First-principles data

Q: What does PBEsol give for Cd2HgO3(11-20) surface in R-3m, no. 166 (5.1 Å thick layer)?
A: The ionization energy is 5.1 eV.

Q: What does LDA give for La2H5(110) surface in I41/amd, no. 141 (3.9 Å thick layer)?
A: The density of states within about 0.2 eV of the Fermi level is 0.205 states/eV per atom.

Q: What does PBEsol give for KRuTeO6 in P312, no. 149 (remark: not the ground state; doubtful: the moment doesn't fit the electron count, so bands are partly filled on this k-mesh)?
A: The density of states within about 0.4 eV of the Fermi level is 0.334 states/eV per atom, the spin polarisation near the Fermi level is 48.27 % and the largest spin moment on one atom is 1.444 μB.

Q: What does r2SCAN+SOC give for Mg substituting for In in ScIr2In in Fm-3m (1 in 8) (remark: doubtful: it includes the strain energy of another functional's geometry)?
A: The substitution energy is -0.4 eV.

Task: estimate the HSEsol result for the (110) surface of V3Mo in Cmcm (14.6 Å film).
Answer: density of states within about 0.2 eV of the Fermi level 0.903 states/eV per atom

Task: estimate the r2SCAN+D3(BJ)-ATM result for a Sb atom occupying a Ti lattice site (SbTi) in Hf2TiSiO8 in I-4m2, no. 119 (1 in every 4 substituted).
Answer: net spin moment of the cell 1 μB and largest spin moment on one atom 0.137 μB

Task: estimate the r²SCAN result for a La atom occupying a Ca lattice site (LaCa) in CaMg2Ti2O7 in Imm2, no. 44 (1 in every 4 substituted).
Answer: lattice constant a 3.948 Å, lattice constant b 16.41 Å, lattice constant c 4.076 Å, mean distance from the doped site to its 8 nearest neighbours 2.646 Å and change in volume per atom -0.077 %

Task: estimate the AM05 result for a neutral Pd-site vacancy (v_Pd) in V2Pd in Fd-3m, no. 227 (24-atom host supercell).
Answer: density of states within about 0.4 eV of the Fermi level 1.009 states/eV per atom

Q: What does PBEsol give for a neutral V vacancy in ScVF6 in Fm-3m (32-atom cell)?
A: The density of states within about 0.4 eV of the Fermi level is 0.460 states/eV per atom, the spin polarisation near the Fermi level is 65.84 %, the net spin moment of the cell is 3.009 μB and the largest spin moment on one atom is 0.826 μB.

Q: What does HSEsol give for Cs2Tl3Cl5(010) surface in C2/m, no. 12 (4.6 Å thick layer)?
A: The calculated smallest direct gap is 4.863 eV.

Task: estimate the r²SCAN result for Ba substituting for Sr (next to 6 Au and 12 Pd) in Sr2Pd5Au5 in Pmmm (1 in 4).
Answer: lattice constant a 4.464 Å, lattice constant b 5.578 Å, lattice constant c 9.710 Å, mean distance from the doped site to its 18 nearest neighbours 3.471 Å and change in volume per atom 1.086 %

Q: What does PET-MAD-S 1.6 (machine-learned potential) give for Rh4InAl3 in P4/mmm?
A: The volume is 14 Å³ per atom.

Q: What does r2SCAN+D3(BJ) give for a neutral Ti-site vacancy (VTi) (next to 8 Ti and 4 Zn) in Ti4Zn in I4/mmm, no. 139 (Ti-rich case, periodic cell with 25 atoms)?
A: The formation energy is 2.3 eV.

Q: What does PET-OMAD-S (machine-learned potential) give for Ta4AlGe in I422, no. 97?
A: The lowest optical phonon at the zone centre (negative if imaginary) is 92.02 cm⁻¹.

Task: estimate the PBEsol result for a neutral P vacancy in CsZn4P2As in P4/mmm (32-atom cell, from the pure elements) (remark: doubtful).
Answer: formation energy 2.0 eV

Task: estimate the PBEsol result for a Be atom occupying a Ga lattice site (BeGa) (site 2 of 3) in InGa2As3 in Pmm2, no. 25 (1 in every 8 substituted) (remark: doubtful).
Answer: substitution energy 0.7 eV